First-principles data

monoclinic Ge2Na2S6Zn [Cc]; revPBE+D3; formation energy -0.77 eV/atom
hcp Ho [P63/mmc]; LAK (remark: 4f moments left out); spin moment of Ho 0.38 μB; vs measured: ordered moment = 9.5 μB (hexagonal, for Ho, neutron diffraction)
gamma-AlTi [P4/mmm]; r2SCAN+D4; bulk modulus 117 GPa; vs measured: AlTi (γ, P4/mmm): bulk modulus = 111 GPa
orthorhombic GaKSe4Sn [I222]; B3LYP; computed least direct gap 3.10 eV; vs measured: GaKSe4Sn (γ, cubic, Pa-3): band gap = 2.1 eV
zinc-blende BrCu; PBEsol (remark: of the electrons alone, at long wavelengths); refractive index 2.58; birefringence 0.000; vs measured: refractive index = 2.16 (at 535 nm)
monoclinic Ag7P3PbS12 [P21/c]; HSE06+D3; computed least direct gap 2.69 eV
X2-O5SiY2, r2SCAN-optimized structure; r2SCAN with independent particles and HSE06's gap, at 589 nm; refractive index 1.80; birefringence 0.0249; vs measured: refractive index = 1.8 (monoclinic C, single crystal)
chalcopyrite GeP2Zn [I-42d]; LAK; computed least direct gap 2.01 eV; vs measured: smallest direct gap = 2.37 eV (chalcopyrite, 300 K, A transition, pseudodirect material)